Simulation summary

Crystal; Symmetry; Functional; Result
monoclinic Tl₃CeF₇; Cm, monoclinic; r2SCAN shifted to the HSE06 gap; "n∞ 1.81; high-frequency dielectric constant 3.29; real refractive index (589 nm) 1.89; optical anisotropy Δn in the long-wavelength limit 0.049; double refraction for 589 nm light 0.063; Abbe number (νd) 11"
trigonal AcFeN₂; P3₁21, trigonal; r2SCAN shifted to the HSE06 gap; "n∞ 2.99; high-frequency dielectric constant 8.91; real refractive index (589 nm) 3.48; optical anisotropy Δn in the long-wavelength limit 0.122; double refraction for 589 nm light 0.252; photon energy hν at the 1 per micron onset of direct absorption 2.58 eV"
monoclinic CrGeS₃; P2₁/m, monoclinic; r2SCAN+rVV10 shifted to the HSE06 gap; "n∞ 3.50; high-frequency dielectric constant 12.3; real refractive index (589 nm) 4.94; optical anisotropy Δn in the long-wavelength limit 0.490; double refraction for 589 nm light 1.500; photon energy hν at the 1 per micron onset of direct absorption 1.32 eV"
hexagonal Cs₄Li₂BiSb; P-6m2, hexagonal; r2SCAN+rVV10 shifted to the HSE06 gap; "n∞ 2.67; high-frequency dielectric constant 7.16; real refractive index (589 nm) 3.05; optical anisotropy Δn in the long-wavelength limit 0.099; double refraction for 589 nm light 0.827; photon energy hν at the 1 per micron onset of direct absorption 1.28 eV"
AgMnInTe3; Cm; r2SCAN+rVV10 shifted to the HSE06 gap; "n∞ 2.86; high-frequency dielectric constant 8.16; real refractive index (589 nm) 3.35; optical anisotropy Δn in the long-wavelength limit 0.056; double refraction for 589 nm light 0.612; photon energy hν at the 1 per micron onset of direct absorption 1.52 eV"
triclinic ZnAuF₅; P-1, triclinic; r2SCAN shifted to the HSE06 gap; "n∞ 1.68; high-frequency dielectric constant 2.83; real refractive index (589 nm) 1.72; optical anisotropy Δn in the long-wavelength limit 0.270; double refraction for 589 nm light 0.304; Abbe number (νd) 26"
rhombohedral HfV(PO₄)₃; R3c, rhombohedral; r2SCAN shifted to the HSE06 gap; "n∞ 1.96; high-frequency dielectric constant 3.85; real refractive index (589 nm) 2.16; optical anisotropy Δn in the long-wavelength limit 0.056; double refraction for 589 nm light 0.092; photon energy hν at the 1 per micron onset of direct absorption 2.66 eV"
C8H18N2S; P-1; r2SCAN+rVV10 shifted to the HSE06 gap; "n∞ 1.67; high-frequency dielectric constant 2.77; real refractive index (589 nm) 1.70; optical anisotropy Δn in the long-wavelength limit 0.246; double refraction for 589 nm light 0.301; Abbe number (νd) 23"